| Compound | Symmetry | System | Functional | Density of states within about 0.4 eV of the Fermi level [states/eV per atom] |
|---|---|---|---|---|
| Ga2AlN2P | P63mc, hexagonal | silicon atom occupying a phosphorus lattice site (SiP), sublattice concentration 1/6 | HSE06 | 0.051 |
| Ba3ZrTa2O9 | P4/mmm, tetragonal | - | MS-PBEl | 0.189 |
| MgPt2Pd8 | P-1 | neutral Pd vacancy (site 4 of 4), 33-atom cell | HSE06 | 0.899 |
| V6MoAl | Pm-3, cubic | indium atom occupying an aluminum lattice site (In_Al), sublattice concentration 1/4 | BEEF-vdW | 1.137 |
| Mg3RuPd2Sn3 | P-62m, hexagonal | gallium atom occupying a tin lattice site (GaSn), sublattice concentration 1/9 | HSE06 | 0.327 |
| LaAg4In8 | C2/m | - | HSE03 | 0.308 |
| CsCl-type nickel monoaluminide | - | platinum atom occupying an aluminum lattice site (PtAl), sublattice concentration 1/16 | HSE06 | 0.277 |
| HfTiGe | P4/nmm, tetragonal | zirconium atom occupying a hafnium lattice site (ZrHf), sublattice concentration 1/8 | HSE06 | 0.583 |